substitutional N on the O site in amorphous Ga-Zn-O (Ga:Zn = 1:1) / DD-PBE0 (remark: a learned potential made the glass; not checked against measurements, and a related check on crystals missed; a single hole may be bound too weakly) / standard deviation of the (+1/0) charge transition level over sites: 0.43 eV / standard deviation of the (0/-1) charge transition level over sites: 0.28 eV / RMS deviation of E(+1/0) − E_V from its site average: 0.37 eV / RMS deviation of E(0/-1) − E_V from its site average: 0.31 eV
N_O in amorphous In-Ga-Zn-O (In:Ga:Zn = 1:1:4) / DFT (r2SCAN) (remark: a learned potential made the glass; not checked against measurements, and a related check on crystals missed; a single hole may be bound too weakly) / standard deviation of the (+1/0) charge transition level over sites: 0.40 eV / RMS deviation of E(+1/0) − E_V from its site average: 0.37 eV
substitutional fluorine impurity (F_O) in amorphous InGaZnO4 prepared by melt quenching at 270 K/ps / DD-PBE0 (remark: a learned potential made the glass; not checked against measurements; some of its traps are shallow in r2SCAN, and may ionise in a larger cell) / standard deviation of the (+1/-1) charge transition level over sites: 0.29 eV
O vacancy in amorphous In2O3 (in cells of 150 atoms) / DFT (r2SCAN) (remark: a learned potential made the glass; not checked against measurements; the RPA puts such levels lower in energy; only 11 of 24 sites gave a value; leaves out sites that trap nothing; some of its traps are shallow in r2SCAN, and may ionise in a larger cell) / σ_sites of the +2/0 transition level, both charges at a single site: 0.36 eV